Calculated properties

compound, symmetry, case, method, remark, result
wurtzite BeO, P6_3mc, rhodium atom occupying a beryllium lattice site (Rh_Be), DD-RSH-CAM, -, "distance from the Rh atom to its nearest neighbour, O (charge 0) 2.01 Å; displacement of the Rh atom from the lattice site (charge 0) 0.02 Å; distance from the Rh atom to its nearest neighbour, O (charge -1) 2.07 Å; displacement of the Rh atom from the lattice site (charge -1) 0.12 Å; distance from the Rh atom to its nearest neighbour, O (charge -2) 2.06 Å; displacement of the Rh atom from the lattice site (charge -2) 0.24 Å"
"Si(100)-(2×1), with one H on each dimer atom", -, "reaction Si-H* + NiCp2 → Si-Ni(C5H5)* + CpH (ligand exchange on a hydrogen-ended surface), 1.18 nm² cell", rev-vdW-DF2//r2SCAN+rVV10, not checked against measurements; includes a rearrangement after desorption, desorption energy of the gaseous product -0.09 eV
uncovered (010) surface of beta-phase Ga2O3, -, "etch step *Ga + *OH + HF(g) → *Ga-F + H2O(g) (HF turning OH into H2O; once the site has reacted with 1 HF), 1.37 nm² cell", transition-state theory on r2SCAN+rVV10, "not checked against measurements; the products lie above the transition state; the surface is metastable, as it has a lower form", "log10 of the rate of crossing the barrier in s⁻¹ (from the gas at 1 Torr, per free site, 600 °C) 4.7"
reaction Rh(MeCp)(chd)(g) + 33/4 CH3OH(g) → Rh(s) + 33/4 CO(g) + 12 CH4(g), -, "chd: 1,3-cyclohexadiene", r2SCAN+rVV10//rev-vdW-DF2, "this method missed its lab check, putting depositions too far uphill", electronic reaction energy 0.10 eV; reaction free energy with each gas at 1 bar (200 °C) -8.46 eV; reaction free energy with each gas at 1 bar (300 °C) -9.99 eV; reaction free energy with each gas at 1 bar (400 °C) -11.50 eV
AlN(0001) with 3/4 ML of F (1 ML = one per top-layer Al atom), -, "surface Al atom (bonded to F and 3 N; 1.7 Å below the adsorbate-free surface's top heavy atom; one of 2 alike) beside intact adsorbed TiCl4, coverage 1.00 per nm²", PBEsol ΔSCF on r2SCAN+rVV10 geometries, "its lab check passed, but had no case like this; the slab has an unscreened polarization field; the slab's own field lowers the top's lines by roughly 0.55 eV against the substrate's; its calibration, in a metal, may not carry over; a bond of the surface opens", "core-level Al 2p3/2 binding energy (from the vacuum level of the adsorbate-free surface, calibrated to one measured line) 79.57 eV"
Ni2Si, Pnma, "dissolved Cu, rich limits set by the pure elements or spontaneous vacancies, ignoring other compounds", optB86b-vdW on r2SCAN geometries, the same calculation in r2SCAN missed its lab check, "equilibrium activation energy of diffusion by Ni vacancies, from its most stable site (Ni-rich) 3.36 eV; equilibrium activation energy of diffusion by Ni vacancies, from its most stable site (Si-rich) 1.43 eV"
aqueous cleavage of the Si-O bond of Si(OH)2-O in the ring Si(OH)2O(SiH2O)2 (a cluster model of strained SiO2) by OH⁻ with N(CH3)4⁺, -, "3 further explicit waters, etchant at 1 mol/L, its parts already together, associative path", LC-ωPBE-D3(BJ)/SMD//B3LYP-D4, this method missed its lab check, "Gibbs energy barrier at 25 °C (largest rise from the reactants or any minimum reached first) 55.4 kJ/mol; log10 of the Eyring rate per bond in s⁻¹ (25 °C, 1 mol/L of preassociated etchant) 3.1"
InGaZnO4 in a low-density amorphous state at 5.53 g/cm³, -, "O atom (neighbours Ga at 1.78 Å (which has 4 O), In at 1.98 Å (4 O); 3.89 Å from the defect) at an O vacancy (charge +2; the missing O was bonded to 3 In and 1 Zn; nearest metals In at 2.2 Å, In at 2.4 Å, In at 2.8 Å, In at 3.3 Å and Zn at 3.5 Å), 1 eV broadening, energy scale calibrated to ZnO's measured peak", r2SCAN with a full core hole, such values missed their lab check; a learned potential made the glass; includes a lasting rearrangement of the glass, onset of the O K-edge absorption (where the cross-section reaches 0.25 Mb) 530.36 eV; centroid of the O K-edge absorption (over 528 to 548 eV) 538.26 eV; peak energy of the O K-edge absorption (1st of 3 peaks) 533.1 eV; peak energy of the O K-edge absorption (2nd of 3 peaks) 535.4 eV; peak energy of the O K-edge absorption (3rd of 3 peaks) 542.6 eV
surface reaction CCO_ads → CO_ads + C_ads over Ir(100), -, -, rev-vdW-DF2, -, C-C distance in the transition state (breaking bond) 1.79 Å; magnitude of the transition state's imaginary frequency (rigid slab) 530 cm-1; net Bader charge on the adsorbate in the transition state -0.59 e; zero-point correction to the forward barrier -0.07 eV
OH on S's site in free-standing monolayer PdS2 (pentagonal), -, -, HSE06, "such sites, shapes and spins missed their lab check", net spin moment (charge +1) 0.0 μB; net spin moment (charge 0) 1 μB; net spin moment (charge -1) 0.0 μB
amorphous TiSi with one Ti atom replaced by P, -, mean over sites, r²SCAN, not checked against measurements; a learned potential made the glass; other atoms move most in some hops; some hops don't start from their lowest state; some hops differ from the host atom's; sites were chosen for an easy hop of the host's atom, activation energy of the vacancy hop relative to Ti's own (barrier difference less binding) -0.15 eV
monoclinic P21/c ZrO2 with 6.25% cation-site Ga doping and 1.56% of O sites vacant for charge compensation, -, "clamped to the polar phase's (001) plane at 0% biaxial strain, in its own lowest orientation, one quasi-random Zr30Ga2O63 cell", PBEsol, not checked against measurements, energy relative to the polar Pca21 film -37.4 meV per formula unit